First-principles data

Calculations on interstitial As in β-Si₃N₄ (charge state +2, 1 unpaired electron, free-carrier scattering neglected, defect concentration 1×10²⁰ cm⁻³, directionally averaged) with PBEsol (partly with r2SCAN force constants) + T-matrix and Boltzmann transport (remark: the same calculation in r2SCAN missed its lab check on dopants that give free carriers; the defect's scattering is probably a little low; leaves out scattering by the defect's spin or reorientation; this method makes the pure crystal's conductivity far too high; rough, as an atom is too loosely held to be harmonic) yield an added thermal resistivity at 300 K of 4.0 m K/kW.